Calculated properties

## tetragonal Al2 S2 Te1 (I41md, no. 109), cell parameters taken from Ga2S2Te
HSE06@PBE results
theoretical band gap: 3.55 eV

## monoclinic B3 Ga1 N2 P2 (Cm, no. 8)
GFN1-xTB (tight binding) results
bulk modulus: 158 GPa

## CuAl3 (P4/mmm)
GGA-PBEsol results
density of states within about 0.2 eV of the Fermi level: 0.295 states/eV per atom
mean Fermi velocity: 11.12 10⁵ m/s
shear modulus (Hill average): 51.08 GPa
Young's modulus (Hill average): 130.8 GPa
energy relative to the P-3m1 structure: -73.80 meV/atom
Poisson's ratio (Hill average): 0.280

## Pb6HgZnTe8 (P2/m)
GGA-PBE results
mean distance from the Te site to its first shell of neighbours: 3.203 Å